Calculated properties

saddle-point configuration for an inward H hop at the Mo(100) surface, 1.3 hydrogen atoms nm⁻², on the path linking the energetically preferred surface and subsurface (to 2.15 Å depth) positions
functional: rev-vdW-DF2
largest displacement of a host atom: 0.34 Å
strain energy of the host lattice: 0.33 eV

a free-standing (011) film of 8 cation layers cut from polar orthorhombic (Pca21) HfO2, polar axis c, with 2 × (OH⁻ added on the positive face and H⁺ added on the negative face) per 37 Å² cell
functional: one-shot HSE06 on r2SCAN+rVV10 orbitals and geometries
remark: not checked against measurements; includes the effect of the field from its faces' net charge; the bare film is only metastable; it may have no barrier to the lower form; only metastable
energy change from the bare film (per pair of charges put on the faces, taking up H2O, negative if favorable): -1.389 eV

hydroxylated (101) surface of α-cristobalite SiO2, 4.9 OH nm⁻², all single silanols, reaction O-Cu(dmap)* + H2 → O-CuH* + Hdmap (co-reactant's ligand exchange; following O-H* + Cu(dmap)2 → O-Cu(dmap)* + Hdmap; the grafted Cu is bonded to one O and one OH of the surface; dmap = 1-dimethylamino-2-propoxo), cell cross-section 1.63 nm² parallel to the surface
functional: rev-vdW-DF2//r2SCAN+rVV10
remark: not checked against measurements; the reference surface relaxed to a lower form
adsorption energy before reaction (negative if bound): -0.05 eV
reaction energy (from the separated reactants to the separated products): 1.81 eV
reaction energy (from the separated reactants to the adsorbed products, before desorption): 0.35 eV
desorption energy of the gaseous product: 1.46 eV

gas-phase dissociative electron attachment e⁻ + SbCl2(NHtBu) → SbCl(NHtBu) + Cl⁻
functional: r2SCAN-D4//ωB97X-D3(BJ)
remark: not checked against measurements
thermochemical threshold energy at 0 K: -0.05 eV

interstitial H near the interface of SiO2 on Ge(001), 7.2 Å into the Ge from interface 2, bonded to 2 Ge at charge +1, bonded to 1 Ge at charge -1
functional: hybrid DFT (HSE06)
remark: one site in one model; shallow levels aren't counted
stable charge with the Fermi level at the VBM of Ge: 1 e
stable charge with the Fermi level at the CBM of Ge: -1 e

polar orthorhombic (Pca21) ZrO2 with La on 12.5% of the cation sites and Mo on 6.25% of the cation sites, cell and ions relaxed to zero stress, single Zr26La4Mo2O64 SQS cell, single-domain state, 1 along the long axis, 3 along P measured from the fluorite phase
functional: DFT (r2SCAN)
remark: not checked against measurements
piezoelectric constant d33,f of a clamped film (along c): -7.92 pm/V

La2Si2O7 (amorphous), reaction Si-O + HF → Si-F + H-O of one molecule with one Si-O bond, Si–O scission at a site chosen as representative, 1.61 Å bond, target Si bound to 4 O, leaving-group O shared by 1 Si and 3 La at 94°, 96° and 145° to the cleaved bond
functional: r2SCAN+rVV10
remark: a learned potential made the glass
theoretical gap of the cell at Γ (before the molecule comes): 4.90 eV
theoretical gap of the cell at Γ (with the molecule beside it, before it reacts): 4.92 eV

HfO2 in the tetragonal P42/nmc phase with 3.12% anion-site C substitution and compensating vacancies on 3.12% of the O sites, supercell of Hf32C2O60, σ_ij = 0 for all components
functional: DFT (LDA)
remark: the same calculation in r2SCAN+rVV10 missed its lab check; the tetragonal cell is distorted, and is tetragonal only on average
mean static permittivity (at fixed strain): 55.4
lowest principal static permittivity (at fixed strain): 22.9
middle principal static permittivity (at fixed strain): 42.5
highest principal static permittivity (at fixed strain): 100.9

hydroxylated hexagonal La2O3(0001), with 10.0 OH per nm², surface O atom (bonded to 2 La, and to Al of the adsorbate; 0.1 Å below the adsorbate-free surface's top heavy atom; one of 2 alike) beside the adsorbed product of the step O-H* + O-AlMeCl* → (O)2AlCl* + CH4 (earlier: AlMe2Cl monomer binds at O-H and loses Me as CH4), coverage 0.83 per nm²
functional: r2SCAN on r2SCAN+rVV10 geometries
remark: one of several forms of this termination; the surface is metastable, as it has a lower form; the product may have lower forms; a little less sure, as it converged slowly
Bader charge of O (with the core hole, counting its charge): -0.88 e

amorphous GaZnO_x (Ga/Zn = 2/1), O atom (bonded to 2 Ga and 2 Zn; 3.14 Å from the defect) at interstitial H (charge -1; as H on metal; nearest metals Zn at 1.6 Å, Zn at 1.7 Å, Zn at 2.8 Å, Ga at 3.0 Å and Zn at 3.1 Å)
functional: HSE06 on r2SCAN geometries
remark: such values missed their lab check; a learned potential made the glass; usually not the lowest form at this charge
quadrupole coupling C_Q of ¹⁷O: 2.77 MHz

a-In2O3, O atom (bonded to 3 In; 2.86 Å from the defect) at an O vacancy holding two H (charge +2; as one H on metal and a hydroxyl; the missing O was bonded to 4 In; nearest metals In at 2.1 Å, In at 2.1 Å, In at 2.4 Å, In at 2.6 Å and In at 3.5 Å)
functional: DFT (r2SCAN)
remark: not checked against measurements; a learned potential made the glass; without the cell's charged background, about 0.2 eV higher per unit of positive charge; with the core hole its sign may differ
initial-state O 1s binding-energy shift (relative to its element's mean in the defect-free film): -0.58 eV
initial-state O 1s binding-energy shift (relative to the same atom without the defect): 0.04 eV

gaseous NbI, name: niobium monoiodide
functional: G0W0@ωB97X-D3(BJ)//ωB97X-D3(BJ)
remark: not checked against measurements
binding energy of occupied level 1 (counted from the highest, with levels of like energy grouped): 7.2 eV
binding energy of occupied level 2 (counted from the highest, with levels of like energy grouped): 7.3 eV
binding energy of occupied level 3 (counted from the highest, with levels of like energy grouped): 7.6 eV
binding energy of occupied level 4 (counted from the highest, with levels of like energy grouped): 7.8 eV
binding energy of occupied level 5 (counted from the highest, with levels of like energy grouped): 9.4 eV
binding energy of occupied level 6 (counted from the highest, with levels of like energy grouped): 9.8 eV